tetragonal MgTl2SiTe4 (I-42m, no. 121), (100) surface, slab thickness = 4.2 Å | HISS | electron affinity: 4.39 eV
Au8Ge (I4/mmm), neutral Ge-on-Au antisite (next to 10 Au and 2 Ge), 27-atom cell | HSE06 | density of states within about 0.4 eV of the Fermi level: 0.270 states/eV per atom
triclinic Mg2Pb2Se3Te (P1, no. 1), (010) surface, slab thickness = 8.3 Å | HSE06 | electron affinity: 3.25 eV
rhombohedral ScTi3Fe8 (R3m, no. 160), Cu_{Fe} (site 1 of 4), 1/24 substitution | r²SCAN (remark: doubtful) | lattice constant a: 4.868 Å | lattice constant c: 23.92 Å | mean distance from the doped site to its 6 nearest neighbours: 2.484 Å | change in volume per atom: 0.139 %
tetragonal Ni9In2Sb (P4/mmm, no. 123), neutral V_{Ni} (site 4 of 4), relative to the pure elements, supercell of 48 atoms | SevenNet-0 (machine-learned potential) | formation energy: 0.49 eV
tetragonal ScCoFeGe2 (I-4m2, no. 119), Zn_{Fe}, 1/5 substitution | HSE06 | density of states within about 0.4 eV of the Fermi level: 0.363 states/eV per atom
orthorhombic Sc6FeZn5 (Immm, no. 71) | vdW-DF3-opt2 | density of states within about 0.4 eV of the Fermi level: 0.725 states/eV per atom
tetragonal KHBr2 (I4/mcm, no. 140), S_{Br}, 1/16 substitution | optB86b-vdW | net spin moment of the cell: 1 μB | largest spin moment on one atom: 0.451 μB